DFT results

Pu₂RuOsB₈ (Amm2) was studied in PET-OMat-S (machine-learned potential) (remark: not the ground state), where its bulk modulus equals 225 GPa.